Calculated properties

At the r2SCAN level, the (010) surface of Zr2Co2Al (space group Immm) (15.6 Å film) shows a mean distance to the nearest neighbour of 2.445 Å, a distance between the film's outermost nuclei of 14.76 Å and a shortest distance between two atoms of 2.168 Å.

At the r2SCAN level, a (001)-oriented Zn2V3N surface (space group P4132) (film 9.7 angstroms in thickness) shows a mean distance to the nearest neighbour of 2.104 Å, a distance between the film's outermost nuclei of 8.941 Å and a shortest distance between two atoms of 1.801 Å.

According to PBEsol, the (110) surface of MgYAuAg (space group F-43m) (9.7 Å film) has a mean distance to the nearest neighbour of 2.856 Å, a distance between the film's outermost nuclei of 7.404 Å and a shortest distance between two atoms of 2.787 Å.

At the r2SCAN level, the (100) surface of MgAuZn2 (space group I4/mmm) (10.1 Å film) shows a mean distance to the nearest neighbour of 2.724 Å, a distance between the film's outermost nuclei of 8.443 Å and a shortest distance between two atoms of 2.676 Å.

At the r2SCAN level, a (110)-oriented NiCoAs surface (space group F-43m) (film 9.5 angstroms in thickness) shows a mean distance to the nearest neighbour of 2.285 Å, a distance between the film's outermost nuclei of 7.805 Å and a shortest distance between two atoms of 2.240 Å.

At the r2SCAN level, a (110)-oriented Rh5V4 surface (space group I4/mmm) (film 11.3 angstroms in thickness) shows a mean distance to the nearest neighbour of 2.576 Å, a distance between the film's outermost nuclei of 9.570 Å and a shortest distance between two atoms of 2.522 Å.

At the r2SCAN level, a (110)-oriented Pt4Ta3 surface (space group I4/mmm) (film 11.9 angstroms in thickness) shows a mean distance to the nearest neighbour of 2.651 Å, a distance between the film's outermost nuclei of 9.549 Å and a shortest distance between two atoms of 2.593 Å.

At the r2SCAN level, the (101) surface of ScMn2Ga4 (space group I4/mmm) (7.9 Å film) shows a mean distance to the nearest neighbour of 2.601 Å, a distance between the film's outermost nuclei of 6.620 Å and a shortest distance between two atoms of 2.475 Å.

According to PBEsol, a slab cut parallel to the (001) plane of InZn3 (approximately 8 Å thick, with Cd on the outermost In sites) has a mean distance to the nearest neighbour of 2.572 Å, a height between the outermost atoms of 6.578 Å and a distance from a replaced site to the nearest atom of the rest of the film of 2.705 Å.

According to PBEsol, a slab cut parallel to the (100) plane of In2AgAu6 (approximately 9 Å thick, with Cu on the outermost In sites) has a mean distance to the nearest neighbour of 2.687 Å, a height between the outermost atoms of 6.847 Å and a distance from a replaced site to the nearest atom of the rest of the film of 2.575 Å.

At the r2SCAN level, the (010) surface of Hg3Se2Te (space group Cc) (13.3 Å film) shows a mean distance to the nearest neighbour of 2.648 Å, a distance between the film's outermost nuclei of 11.71 Å and a shortest distance between two atoms of 2.605 Å.

At the PBEsol level, a (110) film of CaLa4Au5 (about 10 Å thick ({110} on the underlying cubic axes), with Sr for the outermost Ca) shows a mean distance to the nearest neighbour of 3.043 Å, a height between the outermost atoms of 8.186 Å and a distance from a replaced site to the nearest atom of the rest of the film of 3.186 Å.

According to HSE06, a (0001)-oriented LuYO3 surface (space group R-3) (film 9.9 angstroms in thickness) has a mean distance to the nearest neighbour of 2.152 Å, a distance between the film's outermost nuclei of 8.510 Å and a shortest distance between two atoms of 2.057 Å.

At the r2SCAN level, a (11-20)-oriented AlAgAu4Mg2 surface (space group R-3m) (film 11.4 angstroms in thickness) shows a mean distance to the nearest neighbour of 2.696 Å, a distance between the film's outermost nuclei of 9.362 Å and a shortest distance between two atoms of 2.570 Å.

At the r2SCAN level, a (110)-oriented SnInCu surface (space group F-43m) (film 4.5 angstroms in thickness) shows a mean distance to the nearest neighbour of 2.663 Å, a distance between the film's outermost nuclei of 2.243 Å and a shortest distance between two atoms of 2.654 Å.

According to r2SCAN, a (100)-oriented Cu2Au5 surface (space group C2/c) (film 12.6 angstroms in thickness) has a mean distance to the nearest neighbour of 2.714 Å, a distance between the film's outermost nuclei of 11.58 Å and a shortest distance between two atoms of 2.691 Å.

According to r2SCAN, a (101)-oriented ordered ScIn0.8Ga0.2 surface (space group P4/mmm) (film 9.4 angstroms in thickness) has a mean distance to the nearest neighbour of 2.982 Å, a distance between the film's outermost nuclei of 8.880 Å and a shortest distance between two atoms of 2.763 Å.

At the PBEsol level, a (110)-oriented germanium ditelluride surface (space group I-42d) (film 6.2 angstroms in thickness) shows a mean distance to the nearest neighbour of 2.671 Å, a distance between the film's outermost nuclei of 4.077 Å and a shortest distance between two atoms of 2.612 Å.

At the r2SCAN level, a (110)-oriented CrPdO4 surface (space group I41md) (film 8.9 angstroms in thickness) shows a mean distance to the nearest neighbour of 1.842 Å, a distance between the film's outermost nuclei of 8.530 Å and a shortest distance between two atoms of 1.681 Å.

According to HSE06, the (11-20) surface of Cd4ZnSTe4 (space group R3m) (4.4 Å film) has a mean distance to the nearest neighbour of 2.621 Å, a distance between the film's outermost nuclei of 2.982 Å and a shortest distance between two atoms of 2.462 Å.

According to PBEsol, the (110) surface of MnCo3Al4 (space group P4/mmm) (6.0 Å film) has a mean distance to the nearest neighbour of 2.412 Å, a distance between the film's outermost nuclei of 4.207 Å and a shortest distance between two atoms of 2.351 Å.

According to PBEsol, a (0001)-oriented gold surface (space group Fm-3m) (film 9.8 angstroms in thickness) has a mean distance to the nearest neighbour of 2.874 Å, a distance between the film's outermost nuclei of 7.060 Å and a shortest distance between two atoms of 2.864 Å.

According to PBEsol, the (10-10) surface of AuCrTe2 (space group R-3m) (5.7 Å film) has a mean distance to the nearest neighbour of 2.595 Å, a distance between the film's outermost nuclei of 4.726 Å and a shortest distance between two atoms of 2.580 Å.

According to PBEsol, a (010)-oriented HfSc4Y surface (space group Amm2) (film 9.8 angstroms in thickness) has a mean distance to the nearest neighbour of 3.046 Å, a distance between the film's outermost nuclei of 8.568 Å and a shortest distance between two atoms of 2.889 Å.

At the PBEsol level, a (10-10)-oriented SnCdEu surface (space group P63mc) (film 8.5 angstroms in thickness) shows a mean distance to the nearest neighbour of 3.042 Å, a distance between the film's outermost nuclei of 7.299 Å and a shortest distance between two atoms of 2.882 Å.

According to r2SCAN, a (11-20)-oriented Sn6Cu5Co surface (space group R-3) (film 7.0 angstroms in thickness) has a mean distance to the nearest neighbour of 2.498 Å, a distance between the film's outermost nuclei of 5.686 Å and a shortest distance between two atoms of 2.452 Å.

According to HSE06, a (010)-oriented Zn2Fr2Te3 surface (space group C2/m) (film 11.2 angstroms in thickness) has a mean distance to the nearest neighbour of 2.922 Å, a distance between the film's outermost nuclei of 10.30 Å and a shortest distance between two atoms of 2.572 Å.

At the PBEsol level, a (001)-oriented NiPd6Cr2 surface (space group Fmmm) (film 11.6 angstroms in thickness) (remark: not the ground state) shows a mean distance to the nearest neighbour of 2.556 Å, a distance between the film's outermost nuclei of 9.626 Å and a shortest distance between two atoms of 2.526 Å.

At the PBEsol level, the (110) surface of CrMn2C (space group Cmcm) (7.6 Å film) (remark: doubtful) shows a mean distance to the nearest neighbour of 2.017 Å, a distance between the film's outermost nuclei of 7.238 Å and a shortest distance between two atoms of 1.966 Å.

According to r2SCAN, a (110)-oriented GaCuHf2 surface (space group Fm-3m) (film 4.6 angstroms in thickness) has a mean distance to the nearest neighbour of 2.655 Å, a distance between the film's outermost nuclei of 3.014 Å and a shortest distance between two atoms of 2.600 Å.

At the PBEsol level, a (001)-oriented In2Te surface (space group C2/m) (film 6.2 angstroms in thickness) shows a mean distance to the nearest neighbour of 2.987 Å, a distance between the film's outermost nuclei of 3.281 Å and a shortest distance between two atoms of 2.943 Å.

At the HSE06+D3 level, a 2D sheet of ordered Sn0.5Ge0.5Se2 (space group P21/m) (1 ML) shows a mean distance to the nearest neighbour of 2.581 Å, a height between the outermost atoms of 3.198 Å, a lattice constant a of 3.700 Å and a lattice constant b of 12.79 Å.